| Compound | Symmetry | System | Theory | Substitution energy [eV] |
|---|---|---|---|---|
| Ca3Ni2Ga3 | P21/m | substitutional Hf impurity at the Ca site (9-fold site), on 1 of 12 sublattice sites | PBEsol | 0.21 |
| rock-salt titanium carbide | Fm-3m | substitutional S impurity at the C site, on 1 of 27 sublattice sites | r2SCAN | -0.42 |